COF2 adsorbed on α-cristobalite SiO2(101) with 4.9 single silanols per nm², coverage 0.61 per nm², intact; r²SCAN+rVV10 (remark: at best metastable, as a reacted form is lower in r2SCAN+rVV10); E_def,surf: 0.16 eV; E(adsorbate in adsorbed geometry) − E(relaxed free adsorbate): 0.03 eV; adsorbate-surface interaction energy E_int at the adsorbed geometry: -0.66 eV; Ec^nl contribution to E_ads: -0.13 eV; ΔZPE of adsorption: 0.03 eV; highest-frequency harmonic mode of the adsorbate: 1894 cm⁻¹
GaMe3 adsorbed on Si(111), with one H on each top Si atom, not dissociated, surface concentration 0.87E14 cm-2; r²SCAN+rVV10; E_def,surf: 0.01 eV; E(adsorbate in adsorbed geometry) − E(relaxed free adsorbate): 0.02 eV; adsorbate-surface interaction energy E_int at the adsorbed geometry: -0.40 eV; Ec^nl contribution to E_ads: -0.25 eV